Calculations on silicon substituting for arsenic in ZB GaAs with the study of a defect (r2SCAN, against HSE06's band edges) yield an E_form (mid-gap Fermi level, growth conditions favoring the defect) of 0.26 eV.

With the study of a defect (r2SCAN, against HSE06's band edges), we obtain for interstitial Fe in pyrochlore Sc2Si2O7 [Fd-3m] an E_form (mid-gap Fermi level, growth conditions favoring the defect) of 4.57 eV and a midgap interstitial formation energy E_form relative to the elemental phase of 4.57 eV.